compound & space group & functional & remark & formation energy [eV per atom] & experimental value \\
\hline
CsInSn₂O₆ & P4/mmm & SevenNet-l3i5 (machine-learned potential) & - & -1.28 & - \\
Mg₂GeSiO₆ & R3 & SevenNet-0 (machine-learned potential) & - & -2.44 & - \\
cubic ZrO2 & Fm-3m & optB86b-vdW & doubtful: it includes the strain energy of another functional's geometry & -3.65 & ZrO2 (phase not stated): formation enthalpy -1100.6 kJ/mol (298 K) \\
AlB₂N₂P & Cm & DFT (LDA) & - & -0.76 & - \\
BaZnF₂Cl₂ & R3̄m & SevenNet-l3i5 (machine-learned potential) & - & -2.11 & - \\
Ge₂BiGa₃S₈ & C222 & DFT-r2SCAN & doubtful: it includes the strain energy of another functional's geometry & -0.32 & - \\
In₄TeSeS₂ & Fmm2 & DFT-PBE & doubtful: it includes the strain energy of another functional's geometry & -0.45 & - \\
Cs₂BaPbBr₆ & P4/mmm & PBE+D3 & - & -1.92 & - \\